Computed values

GeS, isolated sheet by DFT (PBE) (remark: doubtful) -> m_h* (harmonic average over directions) 0.378 mₑ
alpha-Hg2MoO4 by GLLB-SC -> m_h* (harmonic average over directions) 0.658 mₑ
Pb3ZnS2Se2 (Cm, No. 8) by DFT-LDA -> m_h* (harmonic average over directions) 0.615 mₑ
cubic RbPbBr3 (Pm-3m, No. 221), using the CsPbBr3 cell parameters by BLYP -> m_h* (harmonic average over directions) 0.172 mₑ
BaPbZr2O6 (Pmm2, No. 25), uniaxial strain ε = -1.5% along [001] by vdW-DF (remark: doubtful) -> m_h* (harmonic average over directions) 1.661 mₑ
α-quartz SiO2 (P3221), +1% biaxial strain in the (0001) plane, other dimensions held by PBE+D4 (remark: doubtful: the differences between the cells may be largely numerical noise or rounding) -> m_h* (harmonic average over directions) 3.229 mₑ
HfPtS4 (P2/m, No. 10) by SCAN -> m_h* (harmonic average over directions) 0.557 mₑ
WSnO4 (Pnna, No. 52) by DFT (PBEsol) -> m_h* (harmonic average over directions) 1.479 mₑ
GaAl3O6 (Cm, No. 8), uniaxial strain ε = +1.6% along [001] by PW91 -> m_h* (harmonic average over directions) 3.382 mₑ, E(ε) − E(0) 2.024 meV atom⁻¹, stress along the uniaxial loading direction (positive for tension) 3.986 GPa
LiCuIBr (P3m1, No. 156) by r2SCAN meta-GGA (remark: doubtful) -> m_h* (harmonic average over directions) 0.705 mₑ
wurtzite CdSe by r2SCAN meta-GGA -> m_h* (harmonic average over directions) 0.268 mₑ; vs experiment: hole mass 0.6 m_e (density-of-states)
GeSi9 (I-4m2, No. 119) by DFT (PBE) -> m_h* (harmonic average over directions) 0.210 mₑ
InGa2P3 (R3, No. 146), at 1.5 GPa by revPBE -> m_h* (harmonic average over directions) 0.202 mₑ
GaAl5P6 (Cm, No. 8), uniaxial strain ε = -0.8% along [010] by DFT (PBEsol) -> m_h* (harmonic average over directions) 0.314 mₑ, E(ε) − E(0) 0.517 meV atom⁻¹, stress along the uniaxial loading direction (positive for tension) -1.017 GPa
ScGa2In3N6 (C2/m, No. 12), uniaxial strain ∥ [001]: +3%, transverse dimensions constant by mBJ -> m_h* (harmonic average over directions) 0.702 mₑ
cubic BaTiO3 by DFT (PBEsol) (remark: doubtful) -> m_h* (harmonic average over directions) 1.126 mₑ